According to r2SCAN, TlCdLa (space group #194) has a highest magnetic moment on any atom of 0.15 Bohr magnetons, a net magnetization of 0.04 T, a magnitude of the spin polarization at the Fermi level of 23 % and an energy by which FM order is favored over the best competing order of 6 meV per magnetic atom.
According to HSE06+D3, CrO$_5$P (space group #85) (remark: the magnetic order is undecided) has a highest magnetic moment on any atom of 0.80 Bohr magnetons, a net magnetization of 0.15 T and an energy by which FM order is favored over the best competing order of 0.0 meV per magnetic atom.
At the r2SCAN level, Ru2FeSi (space group Fm-3m) shows a highest magnetic moment on any atom of 3.21 Bohr magnetons, a net magnetization of 0.94 T, a magnitude of the spin polarization at the Fermi level of 80 % and an energy by which FM order is favored over the best competing order of 107 meV per magnetic atom. In the lab, it shows an ordered moment of 3.7 μB (Heusler, L21/B2, for Fe, 4.2 K).
At the r2SCAN+U level, Mn$_2$Na$_3$SbO$_6$ (space group #12) shows a highest magnetic moment on any atom of 4.26 Bohr magnetons, a net magnetization of 0.00 T and an energy by which FM order is favored over the best competing order of -19 meV per magnetic atom.